Calculated properties

PBE predicts that NbTi2N3 (C2/m) (-3% biaxial strain in the (001) plane) has a D(E) averaged from about 0.4 eV below to about 0.4 eV above E_F of 0.420 states/eV per atom.

BLYP predicts that Fe3P2O10 (C2/m) (-1% uniaxial strain along [100]) has a D(E) averaged from about 0.4 eV below to about 0.4 eV above E_F of 0.316 states/eV per atom, a spin polarization around the Fermi energy of -31.35 % and a largest atomic spin magnetic moment of 3.780 μ_B.

PBE predicts that AlNbHfC (P-6m2) has a D(E) averaged from about 0.4 eV below to about 0.4 eV above E_F of 0.323 states/eV per atom.

LDA predicts that IrRu2WO8 (Imm2) (at 10 GPa) has a D(E) averaged from about 0.4 eV below to about 0.4 eV above E_F of 0.410 states/eV per atom.

rev-vdW-DF2 predicts that ZrTiVN3 (P-3m1) (P-3m1 order with 33% unlike pairs) has a D(E) averaged from about 0.4 eV below to about 0.4 eV above E_F of 0.553 states/eV per atom.

PBE+D3(BJ) predicts that Nb2Mo2S7Se (P3m1) has a D(E) averaged from about 0.4 eV below to about 0.4 eV above E_F of 0.368 states/eV per atom.

PBE predicts that BaZrNi10 (P6/mmm) (+2% biaxial strain in the (0001) plane) has a D(E) averaged from about 0.4 eV below to about 0.4 eV above E_F of 1.216 states/eV per atom, a spin polarization around the Fermi energy of -37.58 %, a largest atomic spin magnetic moment of 0.427 μ_B, an energy relative to the unstrained structure of 7.610 meV/atom and an avg. in-plane stress (+ = tension) of 4.522 GPa.

r²SCAN predicts that Sn3CuHf5 (P6_3/mcm) (at 8 GPa) has a D(E) averaged from about 0.4 eV below to about 0.4 eV above E_F of 0.635 states/eV per atom.